First-principles data

crystal  symmetry  functional  result
HoNiGe  Pnma  r²SCAN  average Bader charge of Ho 1.56 e; average Bader charge of Ni -0.66 e; average Bader charge of Ge -0.91 e
La$_{4}$IrTeSe$_{2}$  P2/m  r²SCAN+rVV10  average Bader charge of La 1.55 e; average Bader charge of Ir -2.07 e; average Bader charge of Te -1.34 e; average Bader charge of Se -1.40 e
Sr$_{2}$AgAu$_{4}$Ga$_{3}$  P-4m2  r²SCAN  average Bader charge of Sr 1.46 e; average Bader charge of Ag -0.11 e; average Bader charge of Au -0.96 e; average Bader charge of Ga 0.34 e
Ag$_{2}$MoI$_{4}$O$_{14}$  C2/c  r²SCAN  average Bader charge of Ag 0.78 e; average Bader charge of Mo 2.80 e; average Bader charge of I 2.70 e; average Bader charge of O -1.08 e
TlZnGaBr$_{4}$  P2$_{1}$/m  r²SCAN+rVV10  average Bader charge of Tl 0.72 e; average Bader charge of Zn 1.00 e; average Bader charge of Ga 0.69 e; average Bader charge of Br -0.60 e
RbNb$_{3}$VCl$_{11}$  Pnma  r²SCAN+U  average Bader charge of Rb 0.90 e; average Bader charge of Nb 1.62 e; average Bader charge of V 1.44 e; average Bader charge of Cl -0.65 e
BaAu2Sn4  P42/mnm  r²SCAN  average Bader charge of Ba 1.33 e; average Bader charge of Au -1.00 e; average Bader charge of Sn 0.17 e
RuAuAl$_{2}$  Cmmm  r²SCAN  average Bader charge of Ru -1.97 e; average Bader charge of Au -1.97 e; average Bader charge of Al 1.97 e
Ag$_{3}$F$_{8}$  P2$_{1}$/c  r²SCAN  average Bader charge of Ag 1.49 e; average Bader charge of F -0.56 e
ZrCo$_{4}$In  F-43m  r²SCAN  average Bader charge of Zr 1.51 e; average Bader charge of Co -0.40 e; average Bader charge of In 0.08 e
PtTe$_{2}$F  C2/m  r²SCAN+rVV10  average Bader charge of Pt -0.52 e; average Bader charge of Te 0.63 e; average Bader charge of F -0.74 e
Co$_{2}$GeP  P2$_{1}$/c  r²SCAN  average Bader charge of Co 0.04 e; average Bader charge of Ge 0.22 e; average Bader charge of P -0.30 e